At the DD-PBE0 on HSE06 geometries level, C on Si's site next to N on C's site in 4H-SiC in P63mc (4H polytype, charge 0, spin 1/2, on the hexagonal site of C and the quasi-cubic site of Si, about Cs symmetry, nucleus: Si with 4 C at 1.88 to 1.91 Å, 2.66 Å from the atom with the most spin) (remark: the isotropic part lacks core polarization) shows an isotropic ²⁹Si hyperfine parameter A_iso of -56.1 MHz and an axial spin-dipolar term b of the ²⁹Si A-tensor (A∥ = a_iso + 2b) of -3.77 MHz.